Ag3BiTe3 [R-3], (01-12) slab
functional: DFT (r2SCAN)
γ_surf: 0.22 J/m2